[DFT (PBE)] Ta2N (P-3m1), Se substituting for N, 1 in 9: density of states within about 0.4 eV of the Fermi energy = 0.447 states/eV per atom